First-principles data

| Crystal | Theory | Remark | Thermochemical threshold Eth(0 K) [eV] |
|---|---|---|---|
| dissociative electron capture by gaseous MoHCl3 to give MoCl3 + H⁻ | ωB97M-V//ωB97X-D3(BJ) | not checked against measurements | 1.59 |
| dissociative electron ionisation of isolated Ga(OH2) (products: Ga, H2O⁺, 2 e⁻) | B2GP-PLYP-D3(BJ)//ωB97X-D3(BJ) | not checked against measurements | 12.67 |